With r2SCAN+rVV10 with HSE06 band edges, we obtain for IrSi(101) (Pnma)/InAs(110) (F-43m) (remark: this method failed a lab check: a barrier's change between two metals on one substrate) an n-type SBH of -0.545 eV and a p-type SBH of 0.836 eV. Calculations on a Fe contact to Ge(111) with r2SCAN with HSE06 band edges yield an n-type SBH of 0.579 eV and a p-type SBH of 0.0741 eV. As measured, Fe on Ge has a Schottky barrier for electrons of 0.42 eV. Calculations on monolayer α-In2Se3 (octahedral In down) on NbSe2 with r2SCAN+rVV10 with HSE06 band edges (remark: this method failed a lab check: a barrier's change between two contacts, against spectra) yield an n-type SBH of 0.377 eV and a p-type SBH of 1.16 eV. With r2SCAN+rVV10 with HSE06 band edges, we obtain for Pm-3n W(100) on Pmc21 ScAlN2(010) [wurtzite (10-10)] (remark: this method failed a lab check: a barrier's change between two metals on one substrate) an n-type SBH of 1.81 eV and a p-type SBH of 2.40 eV. Calculations on Pt(100) (Fm-3m)/Sb2S3(101) (Pnma), lattice match 3 with r2SCAN+rVV10 with HSE06 band edges (remark: this method failed a lab check: a barrier's change between two metals on one substrate) yield an n-type SBH of 1.08 eV and a p-type SBH of 0.702 eV. Experiment gives Pt on Sb2S3 a Schottky barrier for electrons of 0.59 eV (n-type, chemically deposited polycrystalline film, measured at 1 MHz). Calculations on PdHg(101) (P4/mmm)/ZnPtF6(01-12) (R-3) with r2SCAN+rVV10 with HSE06 band edges (remark: this method failed a lab check: a barrier's change between two metals on one substrate) yield an n-type SBH of 0.653 eV and a p-type SBH of 3.61 eV. Calculations on TiN(100) (Fm-3m)/RuTe2(100) (Pa-3) with r2SCAN+rVV10 with HSE06 band edges (remark: this method failed a lab check: a barrier's change between two metals on one substrate) yield an n-type SBH of -0.347 eV and a p-type SBH of 1.05 eV. Calculations on a Pd contact to InGaP2(001) with r2SCAN with HSE06 band edges (remark: this method failed a lab check: a barrier's change between two contacts on one III–V crystal; this method failed a lab check: a barrier's change between two nitrides or other such compounds on Si or Ge) yield an n-type SBH of 0.897 eV and a p-type SBH of 0.837 eV. With r2SCAN+rVV10 with HSE06 band edges, we obtain for MoP2(021) (Cmc21)/CdTe(110) (F-43m) (remark: this method failed a lab check: a barrier's change between two metals on one substrate) an n-type SBH of 0.310 eV and a p-type SBH of 0.981 eV. Calculations on V3B2(100) (P4/mbm)/BeAl2O4(100) (Pnma) with r2SCAN+rVV10 with HSE06 band edges (remark: this method failed a lab check: a barrier's change between two metals on one substrate) yield an n-type SBH of 3.71 eV and a p-type SBH of 4.69 eV. With r2SCAN+rVV10 with HSE06 band edges, we obtain for P63/mmc Mg(0001) on I4/mmm Ca4Bi2O(001) (remark: this method failed a lab check: a barrier's change between two metals on one substrate) an n-type SBH of 0.452 eV and a p-type SBH of 0.471 eV. With r2SCAN+rVV10 with HSE06 band edges, we obtain for IrO2(100) (P42/mnm)/MgSc2S4(110) (Fd-3m) (remark: this method failed a lab check: a barrier's change between two metals on one substrate) an n-type SBH of 1.89 eV and a p-type SBH of 0.721 eV. Calculations on TaAs2(100) (C2/m)/InSe(0001) (P-6m2) with r2SCAN+rVV10 with HSE06 band edges (remark: this method failed a lab check: a barrier's change between two metals on one substrate) yield an n-type SBH of -0.170 eV and a p-type SBH of 1.27 eV. Calculations on WN(10-10) (P-6m2)/AgIn5Se8(001) (P-42m) with r2SCAN+rVV10 with HSE06 band edges (remark: this method failed a lab check: a barrier's change between two metals on one substrate) yield an n-type SBH of 0.267 eV and a p-type SBH of 0.914 eV. Calculations on the Ru(0001)/monolayer HfS2 junction with r2SCAN+rVV10 with HSE06 band edges (remark: this method failed a lab check: a barrier's change between two contacts, against spectra) yield an n-type SBH of 0.332 eV and a p-type SBH of 1.72 eV. Calculations on I4/mcm W2B(001) on I4/mmm Ba2ZrS4(001) with r2SCAN+rVV10 with HSE06 band edges (remark: this method failed a lab check: a barrier's change between two metals on one substrate) yield an n-type SBH of -1.39 eV and a p-type SBH of 2.76 eV.